DFT results

Task: estimate the DFT-r2SCAN result for Ca1 Mn1 O2 (Fd-3m).
Answer: site magnetic moment (max.) 4.25 μB, μ_0M_s 0.00 T and min(E_non-FM) − E_FM -22 meV per magnetic atom

Task: estimate the DFT-r2SCAN result for Cs1 Mn2 Sb2 (Pmmn).
Answer: site magnetic moment (max.) 4.09 μB, μ_0M_s 0.00 T, Fermi-level spin polarization magnitude 0.0 % and min(E_non-FM) − E_FM -65 meV per magnetic atom

Q: What does DFT-r2SCAN give for Mn1 O5 Sr4 (Pmn21)?
A: The site magnetic moment (max.) is 3.83 μB, the μ_0M_s is 0.00 T and the min(E_non-FM) − E_FM is -136 meV per magnetic atom.

Q: What does r2SCAN+rVV10 give for C1 Cl2 W2 (P-3m1)?
A: The site magnetic moment (max.) is 0.40 μB, the μ_0M_s is 0.00 T and the min(E_non-FM) − E_FM is -11 meV per magnetic atom.

Task: estimate the r2SCAN+U result for F1 Li1 Mn1 O1 (P3m1).
Answer: site magnetic moment (max.) 3.93 μB, μ_0M_s 0.00 T and min(E_non-FM) − E_FM -122 meV per magnetic atom

Task: estimate the DFT-r2SCAN result for TcO(SO4)·H2O (C2).
Answer: site magnetic moment (max.) 1.54 μB and μ_0M_s 0.31 T

Q: What does r2SCAN+U give for SrCaVO4 (I4mm)?
A: The site magnetic moment (max.) is 0.75 μB, the μ_0M_s is 0.00 T and the min(E_non-FM) − E_FM is -71 meV per magnetic atom.

Task: estimate the DFT-r2SCAN result for Mn2 N3 Na1 (Cmc21).
Answer: site magnetic moment (max.) 2.30 μB, μ_0M_s 0.00 T, Fermi-level spin polarization magnitude 0.0 % and min(E_non-FM) − E_FM -21 meV per magnetic atom

Q: What does DFT-r2SCAN give for lithium niobate-type FeTiO3?
A: The site magnetic moment (max.) is 3.45 μB, the μ_0M_s is 0.00 T and the min(E_non-FM) − E_FM is -26 meV per magnetic atom.
When FeTiO3 (ilmenite, R-3) is measured, the ordered moment is 4 μB (for Fe).

Q: What does DFT-r2SCAN give for LiOsWO6 (P-31c)?
A: The site magnetic moment (max.) is 1.10 μB, the μ_0M_s is 0.00 T and the min(E_non-FM) − E_FM is -190.8 meV per magnetic atom.

Task: estimate the DFT-r2SCAN result for Ce1 F1 O1 (P4/nmm).
Answer: site magnetic moment (max.) 0.92 μB, μ_0M_s 0.25 T and min(E_non-FM) − E_FM 1 meV per magnetic atom

Task: estimate the r2SCAN+U result for Fr3NiCl5 (Cmcm).
Answer: site magnetic moment (max.) 1.67 μB, μ_0M_s 0.00 T and min(E_non-FM) − E_FM -6 meV per magnetic atom

Q: What does DFT-r2SCAN give for Ra2NiFeO6 (R-3m) (remark: the magnetic order is undecided)?
A: The site magnetic moment (max.) is 2.32 μB, the μ_0M_s is 0.35 T and the min(E_non-FM) − E_FM is 0.0 meV per magnetic atom.

Q: What does r2SCAN+U give for Ca4FeO5 (C2/m)?
A: The site magnetic moment (max.) is 3.50 μB, the μ_0M_s is 0.00 T and the min(E_non-FM) − E_FM is -14.6 meV per magnetic atom.

Task: estimate the r2SCAN+U result for Li3Ni2Fe3O8 (Immm).
Answer: site magnetic moment (max.) 3.92 μB, μ_0M_s 0.00 T and min(E_non-FM) − E_FM -158 meV per magnetic atom

Task: estimate the r2SCAN+rVV10 result for Cl6 Ni1 V1 (R-3).
Answer: site magnetic moment (max.) 1.55 μB and min(E_non-FM) − E_FM -20.5 meV per magnetic atom

Task: estimate the r2SCAN+U result for Cr2 F7 Rb1 (Pmc21).
Answer: site magnetic moment (max.) 2.36 μB, μ_0M_s 0.00 T and min(E_non-FM) − E_FM -11 meV per magnetic atom

Task: estimate the DFT-PBE result for Cu1 K1 Mn3 Se4 (Cmme).
Answer: site magnetic moment (max.) 3.62 μB, μ_0M_s 0.00 T and min(E_non-FM) − E_FM -536 meV per magnetic atom

Q: What does DFT-r2SCAN give for Yb-124 (Ba2YbCu4O8)?
A: The site magnetic moment (max.) is 0.87 μB, the μ_0M_s is 0.00 T, the Fermi-level spin polarization magnitude is 0.0 % and the min(E_non-FM) − E_FM is -26 meV per magnetic atom.

Q: What does r2SCAN+U+rVV10 give for Br6 Cr1 Ru1 (P-62m)?
A: The site magnetic moment (max.) is 2.88 μB, the μ_0M_s is 0.00 T and the min(E_non-FM) − E_FM is -19 meV per magnetic atom.

Task: estimate the DFT-r2SCAN result for Mn2 Na3 O4 (C2) (remark: the magnetic order is undecided).
Answer: site magnetic moment (max.) 3.75 μB, μ_0M_s 0.10 T and min(E_non-FM) − E_FM -130.3 meV per magnetic atom

Task: estimate the DFT-r2SCAN result for Gd2 Hf4 O11 (C222).
Answer: site magnetic moment (max.) 6.84 μB, μ_0M_s 0.00 T and min(E_non-FM) − E_FM -2 meV per magnetic atom

Task: estimate the DFT-r2SCAN result for As2 Ni1 O4 (P42/mbc).
Answer: site magnetic moment (max.) 1.64 μB, μ_0M_s 0.00 T and min(E_non-FM) − E_FM -12 meV per magnetic atom

Q: What does r2SCAN+D3 give for Eu1 Te1 (P63/mmc)?
A: The site magnetic moment (max.) is 6.91 μB, the μ_0M_s is 0.95 T, the Fermi-level spin polarization magnitude is 100 % and the min(E_non-FM) − E_FM is 5 meV per magnetic atom.
Measurements on Eu1 Te1 (NaCl type, Fm-3m) find an ordered moment of 6.94 μB (for Eu, extrapolated to 0 K).